Computed values

With rVV10, we obtain for C7H13ClN2O5 (P21/c) (+3.6% shear strain between [001] and [010]) a ΔE vs. the undeformed cell of 0.204 meV atom⁻¹ and a σ_shear of 0.169 GPa.
Calculations on orthorhombic ordered Si0.5Ge0.25Sn0.25 (Pmm2, No. 25) (+4.5% biaxial strain in the (001) plane, other dimensions held) with DFT-r2SCAN yield a ΔE vs. the undeformed cell of 45.70 meV atom⁻¹ and an average in-plane stress (tensile positive) of 6.213 GPa.
With PET-OMat-S (machine-learned potential), we obtain for trigonal AgOsTaO6 (P312, No. 149) (-2% biaxial strain in the (0001) plane) a ΔE vs. the undeformed cell of 7.633 meV atom⁻¹ and an average in-plane stress (tensile positive) of -4.594 GPa.
With PET-MAD-S 1.6+D3(BJ) (machine-learned potential), we obtain for 21R-carborundum (+2.25% shear strain between [1-100] and [11-20]) a ΔE vs. the undeformed cell of 2.730 meV atom⁻¹ and a σ_shear of 3.877 GPa.
Calculations on cubic xenon (Im-3m, No. 229) (+1.2% shear strain between [001] and [110]) with DFT (LDA) yield a ΔE vs. the undeformed cell of 0.135 meV atom⁻¹ and a σ_shear of 0.074 GPa.
Calculations on CuAg7 (Fm-3m) (+2% biaxial strain in the (100) plane) with EAM (force field) yield a ΔE vs. the undeformed cell of 6.311 meV atom⁻¹ and an average in-plane stress (tensile positive) of 3.052 GPa.
With PET-OMat-S (machine-learned potential), we obtain for tetragonal CuPt4CoRu2 (P4/mmm, No. 123) (-1.5% biaxial strain in the (001) plane) a ΔE vs. the undeformed cell of 7.028 meV atom⁻¹ and an average in-plane stress (tensile positive) of -5.558 GPa.
Calculations on tetragonal Os2PO5 (I41/amd, No. 141) (-3% uniaxial strain along [001]) with DFT-r2SCAN (remark: doubtful) yield a ΔE vs. the undeformed cell of 5.048 meV atom⁻¹.
Calculations on Ga3BP2Sb2 (Cm) (+3% shear strain between [100] and [010]) with SevenNet-l3i5 (machine-learned potential) yield a ΔE vs. the undeformed cell of 1.918 meV atom⁻¹ and a σ_shear of 0.929 GPa.
With SevenNet-l3i5 (machine-learned potential), we obtain for trigonal Cu2UP2 (P-3m1, No. 164) (+1.5% biaxial strain in the (10-10) plane) a ΔE vs. the undeformed cell of 3.599 meV atom⁻¹ and an average in-plane stress (tensile positive) of 2.306 GPa.
With EAM (force field), we obtain for monoclinic PdCoFe10 (C2/m, No. 12) (-2% uniaxial strain along [010]) a ΔE vs. the undeformed cell of 1.683 meV atom⁻¹ and a uniaxial stress (tension positive) of -2.235 GPa.
Calculations on trigonal barium titanium selenide (P3m1, No. 156) (+4.5% shear strain between [0001] and [11-20]) with MS2 yield a ΔE vs. the undeformed cell of 4.956 meV atom⁻¹ and a σ_shear of 1.329 GPa.